Simulation summary

Within rev-vdW-DF2, the band of the O-H stretch of hydrogen-bonded OH bonded to Si (one mode per cell) at the reacting site after the step O-SiMe3* + InMe3 → O-InMe2* + SiMe4 (earlier: SiMe3(NMe2) binds at O-H and loses NMe2 as HNMe2) on α-cristobalite SiO2(101) with 4.9 single silanols per nm² (1.6 nm² cell) (remark: such values missed their lab check in r2SCAN+rVV10; the product may have lower forms) is found to have a harmonic wavenumber of 3274 cm-1.